trigonal WCuAl intermetallic in P3_112 | OFR2 (remark: doubtful: it includes the strain energy of another functional's geometry) | E_f: 0.2 eV per atom
orthorhombic tin silicide (SnSi11) in C222, neutral tin antisite on the silicon site (site 5 of 5), supercell of 24 atoms | AM05 | calculated largest eigenvalue gap in the neighborhood of the Fermi level: 0.208 eV | calculated gap between the highest occupied and lowest unoccupied levels: 0.208 eV
cubic manganese(II) hexafluorotitanate in Fm-3m, (001) slab, 11.9 Å thick | HISS | net magnetic moment μ: 0.6 μB per atom
monoclinic indium zirconium fluoride (In2ZrF6) in C2/m, (010) slab, 3.9 Å thick | r2SCAN meta-GGA | surface energy σ: 0.2 J/m2
hexagonal Sc3RhAl3Sn2 intermetallic in P-62m, (10-10) slab, 12.0 Å thick | HISS | density of electronic states g(E) within roughly 0.2 eV on either side of the Fermi level: 0.300 states/eV per atom
tetragonal V2Al3 intermetallic in P4/m, indium-for-aluminum substitution (next to 6 Al and 6 V), substitution level 1/18 | r2SCAN meta-GGA | density of electronic states g(E) within roughly 0.4 eV on either side of the Fermi level: 0.646 states/eV per atom
orthorhombic ordered ZnS0.75Te0.25 in Amm2, neutral tellurium antisite on the sulfur site (site 2 of 2), 32-atom cell, chemical potentials of the pure elements | r²SCAN+D3(BJ)-ATM+SOC | defect formation energy: 1.1 eV
cubic PdNiIn2 intermetallic in Fm-3m, neutral palladium antisite on the nickel site, supercell of 32 atoms | r2SCAN meta-GGA | density of electronic states g(E) within roughly 0.4 eV on either side of the Fermi level: 0.397 states/eV per atom
monoclinic W4NbS8Se2 in Cm, neutral sulfur vacancy (site 1 of 8), 30-atom cell, chemical potentials of the pure elements | PET-OMAD-S (machine-learned potential) (remark: doubtful: it includes the strain energy of another functional's geometry) | defect formation energy: 3.5 eV
SnTa4C2P, (11-20) surface slab, ≈8-Å-thick layer with the outermost Sn substituted by Ge, indices in the ordered crystal's lattice basis | optB88-vdW | electron work function: 4.5 eV
MgVO2 in C2/m, Y substituting for Mg, 1 in 8 | DFT (PBEsol) | total magnetic moment per cell: 0.964 μ_B | largest single-site spin moment (m_max): 2.075 μ_B
hexagonal potassium lead phosphide (KPbP) in P6_3mc, (11-20) slab, 8.3 Å thick | SCAN+rVV10 | conduction band minimum below the vacuum level: 2.7 eV
Ag2In intermetallic, (001) surface slab, t_film ≈ 12 Å, surface ∥ parent {0001}_hex, Sn replacing the outermost In | HSE06 hybrid DFT (remark: doubtful) | electron work function: 4.3 eV
rhombohedral Y2PTe in R-3m, arsenic-for-phosphorus substitution, 7.69% As-doped | HSE06 hybrid DFT | density of electronic states g(E) within roughly 0.4 eV on either side of the Fermi level: 0.303 states/eV per atom
FeSeO4 in Pmn21 | r²SCAN+rVV10 (remark: not the ground state) | E_f: -0.9 eV per atom
monoclinic vanadium titanium oxide (V2Ti2O7) in C2/m, niobium-for-titanium substitution, substitution level 1/6 | DFT (PBEsol) | density of electronic states g(E) within roughly 0.4 eV on either side of the Fermi level: 0.488 states/eV per atom | spin polarization P close to the Fermi level: 85.42 % | total magnetic moment per cell: 13 μ_B | largest single-site spin moment (m_max): 1.630 μ_B